Task: estimate the LAK + Landauer transport result for the bcc Mo(110) / D023 Al3Zr(114) junction (listed from the bottom up, matched at 16:2 surface cells, strained by up to 1.9%, each crystal's close-packed rows turned from the last one's by 15°) (remark: the same calculation in r2SCAN missed its lab check on sharp joins of pure metals; an idealized interface).
Answer: resistance–area product (RA) 2.13 fΩ m², mean electron reflection probability for incidence from the lower Mo 76.5 %, average reflection probability of electrons arriving from the overlying Al3Zr 32.9 % and Landauer conductance divided by cross-sectional area 0.2563 ×10¹⁵ S/m²

Q: What does LAK + Landauer transport give for the junction of face-centered cubic copper (111) and hexagonal close-packed ruthenium (0001) with 14.9 oxygen atoms per square nanometer between them (listed from the bottom up, matched at 13:12 surface cells, strained by up to 1.4%, each crystal's close-packed rows turned from the last one's by 16°) (remark: the same calculation in r2SCAN missed its lab check on sharp joins of pure metals; an idealized interface)?
A: The resistance–area product (RA) is 3.77 fΩ m², the mean electron reflection probability for incidence from the lower Cu is 80.1 %, the electron reflection coefficient R (mean), top Ru side incidence is 87.2 % and the Landauer conductance divided by cross-sectional area is 0.2216 ×10¹⁵ S/m².

Q: What does PBEsol+SOC + Landauer transport give for the stack of fcc rhodium (111) topped by C40-phase TaSi2 (0001) (listed from the bottom up, matched at 3:1 surface cells, strained by up to 1.3%, close-packed rows parallel) (remark: the same calculation in r2SCAN missed its lab check on sharp joins of pure metals; an idealized interface)?
A: The resistance–area product (RA) is 2.32 fΩ m², the mean electron reflection probability for incidence from the lower Rh is 88.2 %, the average reflection probability of electrons arriving from the overlying TaSi2 is 27.6 % and the Landauer conductance divided by cross-sectional area is 0.2499 ×10¹⁵ S/m².

Q: What does LAK + Landauer transport give for the fcc Al(111)–fcc Al(111) contact with a bcc Ta(110) interlayer 4 monolayers thick (listed from the bottom up, matched at 6:5:6 surface cells, strained by up to 3.1%, each crystal's close-packed rows turned from the last one's by 19° then 19°, the two leads twinned) (remark: the same calculation in r2SCAN missed its lab check on sharp joins of pure metals; an idealized interface)?
A: The resistance–area product (RA) is 1.94 fΩ m², the mean electron reflectance is 73.0 % and the Landauer conductance divided by cross-sectional area is 0.3766 ×10¹⁵ S/m².

Q: What does PBEsol+SOC + Landauer transport give for the Σ27 (115)[1-10] symmetric tilt grain boundary in rock-salt TaC (remark: the same calculation in r2SCAN missed its lab check on pure metals' clean boundaries)?
A: The resistance–area product (RA) is 1.89 fΩ m², the mean electron reflectance is 65.7 % and the Landauer conductance divided by cross-sectional area is 0.3467 ×10¹⁵ S/m².

Task: estimate the r2SCAN + Landauer transport result for the asymmetric 35.4° grain boundary (1 -4 1)/(-11 -4 5) (Σ27) in bcc W (remark: this method missed its lab check; a form of nearly equal energy has another resistance).
Answer: resistance–area product (RA) 1.45 fΩ m², R̄ (incident from (1 -4 1) grain) 56.0 %, R̄ (incident from (-11 -4 5) grain) 54.9 % and Landauer conductance divided by cross-sectional area 0.3816 ×10¹⁵ S/m²

Task: estimate the PBEsol+SOC + Landauer transport result for the contact between the (111) face of face-centered cubic aluminum and the (110) face of WSi2 in space group C11b (listed from the bottom up, matched at 7:3 surface cells, strained by up to 2.6%, each crystal's close-packed rows turned from the last one's by 19°) (remark: the same calculation in r2SCAN missed its lab check on sharp joins of pure metals; an idealized interface; sensitive to the cell, as the crystal has few channels).
Answer: resistance–area product (RA) 6.68 fΩ m², mean electron reflection probability for incidence from the lower Al 93.3 %, average reflection probability of electrons arriving from the overlying WSi2 31.3 % and Landauer conductance divided by cross-sectional area 0.09324 ×10¹⁵ S/m²

Q: What does PBEsol + Landauer transport give for the Si-terminated fluorite CoSi2(111) homojunction at an interfacial N coverage of 3.3 atoms nm⁻² (listed from the bottom up, close-packed rows parallel, the two leads aligned) (remark: the same calculation in r2SCAN missed its lab check on sharp joins of pure metals; an idealized interface; may not be converged; a lower structure may exist)?
A: The resistance–area product (RA) is 1.36 fΩ m², the mean electron reflectance is 53.2 % and the Landauer conductance divided by cross-sectional area is 0.3917 ×10¹⁵ S/m².

Task: estimate the LAK + Landauer transport result for the hcp Ru(0001) / 4 atomic planes of CsCl-type NiAl(110) / hcp Ru(0001) junction (listed from the bottom up, matched at 13:7:13 surface cells, strained by up to 1.5%, close-packed rows parallel) (remark: the same calculation in r2SCAN missed its lab check on sharp joins of pure metals; an idealized interface).
Answer: resistance–area product (RA) 2.22 fΩ m², mean electron reflectance 79.0 % and Landauer conductance divided by cross-sectional area 0.3563 ×10¹⁵ S/m²

Task: estimate the r2SCAN + Landauer transport result for the B1 ZrN (001)–FCC Rh (111) contact (listed from the bottom up, matched at 3:5 surface cells, strained by up to 1.2%, each crystal's close-packed rows turned from the last one's by 14°) (remark: this method missed its lab check on sharp joins of pure metals; an idealized interface; it has moments that may be an artifact).
Answer: resistance–area product (RA) 8.36 fΩ m², mean electron reflection coefficient for incidence from the bottom ZrN layer 89.5 %, electron reflection coefficient R (mean), top Rh side incidence 95.0 % and Landauer conductance divided by cross-sectional area 0.1103 ×10¹⁵ S/m²

Task: estimate the PBEsol + Landauer transport result for the Σ11 (441)/(-2-25)[1-10] asymmetric tilt grain boundary in fcc Al (remark: the same calculation in r2SCAN missed its lab check; a lower structure may exist).
Answer: resistance–area product (RA) 0.365 fΩ m², R̄ (incident from (441) grain) 34.0 %, R̄ (incident from (-2-25) grain) 36.2 % and Landauer conductance divided by cross-sectional area 0.9607 ×10¹⁵ S/m²

Q: What does r2SCAN + Landauer transport give for the Σ13 (31-40) twin boundary in WC-type MoP (remark: this method missed its lab check on pure metals' clean boundaries; may not be converged)?
A: The resistance–area product (RA) is 3.65 fΩ m², the mean electron reflectance is 68.6 % and the Landauer conductance divided by cross-sectional area is 0.1882 ×10¹⁵ S/m².

Q: What does r2SCAN + Landauer transport give for the fcc Cu(111)/N-terminated NaCl-type TiN(111) (3 atomic layers)/fcc Cu(111) stack (listed from the bottom up, matched at 13:9:13 surface cells, strained by up to 1%, each crystal's close-packed rows turned from the last one's by 14° then 14°, the two leads aligned) (remark: this method missed its lab check on sharp joins of pure metals; an idealized interface)?
A: The resistance–area product (RA) is 2.14 fΩ m², the mean electron reflectance is 70.5 % and the Landauer conductance divided by cross-sectional area is 0.3290 ×10¹⁵ S/m².

Q: What does LAK + Landauer transport give for the Σ51 (772)[1-10] symmetric tilt grain boundary in bcc Nb (remark: the same calculation in r2SCAN missed its lab check)?
A: The resistance–area product (RA) is 0.645 fΩ m², the mean electron reflectance is 54.3 % and the Landauer conductance divided by cross-sectional area is 0.8422 ×10¹⁵ S/m².

Q: What does LAK + Landauer transport give for the Σ21 (111) twist grain boundary in fluorite NiSi2 (remark: the same calculation in r2SCAN missed its lab check on pure metals' clean boundaries)?
A: The resistance–area product (RA) is 3.96 fΩ m², the mean electron reflectance is 68.6 % and the Landauer conductance divided by cross-sectional area is 0.1730 ×10¹⁵ S/m².

Q: What does LAK + Landauer transport give for the Σ97 (978)[11-2] symmetric tilt grain boundary in bcc Mo (remark: the same calculation in r2SCAN missed its lab check)?
A: The resistance–area product (RA) is 0.823 fΩ m², the mean electron reflectance is 48.8 % and the Landauer conductance divided by cross-sectional area is 0.5937 ×10¹⁵ S/m².

Q: What does r2SCAN + Landauer transport give for the D513 Ni2Al3(11-20) / 4 atomic planes of hcp Ru(0001) / D513 Ni2Al3(11-20) junction (listed from the bottom up, matched at 2:11:2 surface cells, strained by up to 3%, each crystal's close-packed rows turned from the last one's by 2° then 2°) (remark: this method missed its lab check on sharp joins of pure metals; an idealized interface)?
A: The resistance–area product (RA) is 3.17 fΩ m², the mean electron reflectance is 63.9 % and the Landauer conductance divided by cross-sectional area is 0.2015 ×10¹⁵ S/m².

Q: What does PBEsol+SOC + Landauer transport give for the Σ15 (5-12)[11-2] symmetric tilt grain boundary in fcc Ir (remark: the same calculation in r2SCAN missed its lab check)?
A: The resistance–area product (RA) is 0.547 fΩ m², the mean electron reflectance is 51.6 % and the Landauer conductance divided by cross-sectional area is 0.9422 ×10¹⁵ S/m².

Task: estimate the r2SCAN + Landauer transport result for the asymmetric 61.9° grain boundary (1 -5 5)/(-7 -1 1) (Σ17) in CsCl-type ScAl (remark: this method missed its lab check on pure metals' clean boundaries; a lower structure may exist; may depend on the cell's size; may not be converged).
Answer: resistance–area product (RA) 3.78 fΩ m², R̄ (incident from (1 -5 5) grain) 59.3 %, R̄ (incident from (-7 -1 1) grain) 58.7 % and Landauer conductance divided by cross-sectional area 0.1561 ×10¹⁵ S/m²

Q: What does r2SCAN + Landauer transport give for the [1-210] symmetric tilt grain boundary with boundary plane (10-11) in hcp Hf (remark: this method missed its lab check)?
A: The resistance–area product (RA) is 1.81 fΩ m², the mean electron reflectance is 48.5 % and the Landauer conductance divided by cross-sectional area is 0.2688 ×10¹⁵ S/m².

Task: estimate the LAK + Landauer transport result for substitutional Ru on Al sites at the Σ27 (1 -4 1)/(-11 -4 5) asymmetric grain boundary (35.4°) of CsCl-type RuAl (lowest arrangement found, 1.77 antisite atoms per nm²) (remark: the same calculation in r2SCAN missed its lab check on pure metals' clean boundaries; without spin, though a magnetic state lies lower).
Answer: resistance–area product (RA) 2.01 fΩ m², R̄ (incident from (1 -4 1) grain) 72.2 %, R̄ (incident from (-11 -4 5) grain) 73.2 % and Landauer conductance divided by cross-sectional area 0.3619 ×10¹⁵ S/m²

Q: What does PBEsol+SOC + Landauer transport give for the C11b WSi2(110) / 4 atomic planes of bcc Ta(110) / C11b WSi2(110) junction (listed from the bottom up, matched at 3:7:3 surface cells, strained by up to 1.9%, each crystal's close-packed rows turned from the last one's by 6° then 6°) (remark: the same calculation in r2SCAN missed its lab check on sharp joins of pure metals; an idealized interface; sensitive to the cell, as the crystal has few channels)?
A: The resistance–area product (RA) is 10.7 fΩ m², the mean electron reflectance is 58.0 % and the Landauer conductance divided by cross-sectional area is 0.05437 ×10¹⁵ S/m².

Task: estimate the r2SCAN + Landauer transport result for the bcc Mo(001) / hcp Ru(10-10) junction (listed from the bottom up, matched at 7:6 surface cells, strained by up to 1.5%, each crystal's close-packed rows turned from the last one's by 11°) (remark: this method missed its lab check; an idealized interface; it has moments that may be an artifact; a lower structure may exist).
Answer: resistance–area product (RA) 1.15 fΩ m², mean electron reflection probability for incidence from the lower Mo 57.5 %, electron reflection coefficient R (mean), top Ru side incidence 63.0 % and Landauer conductance divided by cross-sectional area 0.5247 ×10¹⁵ S/m²

Task: estimate the LAK + Landauer transport result for the bcc Mo(110) / fcc Ir(111) junction (the lowest in energy of 3 small samples, listed from the bottom up, matched at 14:15 surface cells, strained by up to 1.1%, each crystal's close-packed rows turned from the last one's by 11°, with about 50% of the atoms exchanged at random between the two interfacial planes) (remark: the same calculation in r2SCAN missed its lab check on sharp joins of pure metals; the mixing is imposed, and needn't be stable).
Answer: resistance–area product (RA) 1.24 fΩ m², mean electron reflection probability for incidence from the lower Mo 54.5 %, electron reflection coefficient R (mean), top Ir side incidence 72.3 % and Landauer conductance divided by cross-sectional area 0.5131 ×10¹⁵ S/m²

Task: estimate the r2SCAN + Landauer transport result for a junction of two fcc Rh(111) electrodes with 12.4 Si atoms per nm² between them (listed from the bottom up, close-packed rows parallel, the two leads twinned) (remark: this method missed its lab check on sharp joins of pure metals; an idealized interface; it has moments that may be an artifact; a lower structure may exist).
Answer: resistance–area product (RA) 0.706 fΩ m², mean electron reflectance 60.5 % and Landauer conductance divided by cross-sectional area 0.8572 ×10¹⁵ S/m²

Q: What does r2SCAN + Landauer transport give for the (107)[010] symmetric tilt GB in C11b-structure MoSi2 (remark: this method missed its lab check on pure metals' clean boundaries; sensitive to the cell, as the crystal has few channels; may not be converged)?
A: The resistance–area product (RA) is 10.1 fΩ m², the mean electron reflectance is 57.3 % and the Landauer conductance divided by cross-sectional area is 0.05669 ×10¹⁵ S/m².

Q: What does r2SCAN + Landauer transport give for the antiphase boundary on (1 2 1) with displacement vector 1/2[1 -1 1] in CsCl-type NiAl (remark: this method missed its lab check on pure metals' clean boundaries)?
A: The resistance–area product (RA) is 0.190 fΩ m², the mean electron reflectance is 16.6 % and the Landauer conductance divided by cross-sectional area is 0.8723 ×10¹⁵ S/m².

Q: What does LAK + Landauer transport give for fcc Cu(111) / ≈10 Å melt-quenched a-W2B / fcc Cu(111) (the lowest in energy of 3 small samples, listed from the bottom up, close-packed rows parallel, the two leads aligned) (remark: the same calculation in r2SCAN missed its lab check on sharp joins of pure metals; a learned potential made the glass; the film has reacted with the leads)?
A: The resistance–area product (RA) is 2.39 fΩ m², the mean electron reflectance is 72.7 % and the Landauer conductance divided by cross-sectional area is 0.3040 ×10¹⁵ S/m².

Q: What does LAK + Landauer transport give for the fcc Cu(111)–fcc Cu(111) contact with a bcc Nb(110) interlayer 4 monolayers thick (listed from the bottom up, matched at 14:10:14 surface cells, strained by up to 2.1%, each crystal's close-packed rows turned from the last one's by 9° then 9°, the two leads aligned) (remark: the same calculation in r2SCAN missed its lab check on sharp joins of pure metals; an idealized interface)?
A: The resistance–area product (RA) is 1.16 fΩ m², the mean electron reflectance is 56.5 % and the Landauer conductance divided by cross-sectional area is 0.4861 ×10¹⁵ S/m².

Task: estimate the LAK + Landauer transport result for the CsCl-type RuAl(110) / C11b WSi2(110) junction (listed from the bottom up, matched at 11:8 surface cells, strained by up to 2.1%, each crystal's close-packed rows turned from the last one's by 13°) (remark: the same calculation in r2SCAN missed its lab check on sharp joins of pure metals; an idealized interface; sensitive to the cell, as the crystal has few channels).
Answer: resistance–area product (RA) 10.6 fΩ m², mean electron reflection coefficient for incidence from the bottom RuAl layer 95.0 %, average reflection probability of electrons arriving from the overlying WSi2 47.0 % and Landauer conductance divided by cross-sectional area 0.06701 ×10¹⁵ S/m²

Task: estimate the PBEsol+SOC + Landauer transport result for the fcc Ir(111)/N-terminated NaCl-type TaN(111) (7 atomic layers)/fcc Ir(111) stack (listed from the bottom up, matched at 4:3:4 surface cells, strained by up to 0.7%, each crystal's close-packed rows turned from the last one's by 30° then 30°, the two leads twinned) (remark: the same calculation in r2SCAN missed its lab check on sharp joins of pure metals; an idealized interface; a lower structure may exist).
Answer: resistance–area product (RA) 2.67 fΩ m², mean electron reflectance 83.0 % and Landauer conductance divided by cross-sectional area 0.3107 ×10¹⁵ S/m²

Task: estimate the PBEsol + Landauer transport result for the hcp Zr twin boundary with twin plane (21-33) (remark: the same calculation in r2SCAN missed its lab check; may depend on the cell's size).
Answer: resistance–area product (RA) 2.49 fΩ m², mean electron reflectance 57.7 % and Landauer conductance divided by cross-sectional area 0.2320 ×10¹⁵ S/m²